DFT results

1. antiperovskite Ca3SnO in Pm-3m: DFT (r2SCAN) (remark: without LO-TO splitting) maximum zone-center phonon frequency (no LO-TO splitting) 298 cm-1
2. Sc2ZrN3 in Immm: SevenNet-l3i5 (machine-learned potential) (remark: without LO-TO splitting) maximum zone-center phonon frequency (no LO-TO splitting) 535 cm-1
3. Ni2As2O7 in C2/m, at 15 gigapascals: PET-OMat-S (machine-learned potential) (remark: without LO-TO splitting) maximum zone-center phonon frequency (no LO-TO splitting) 1061 cm-1
4. ZnGeO3 in Amm2, uniaxial strain ε = +0.8% along [010]: r2SCAN+D3(BJ)-ATM (remark: without LO-TO splitting) maximum zone-center phonon frequency (no LO-TO splitting) 843 cm-1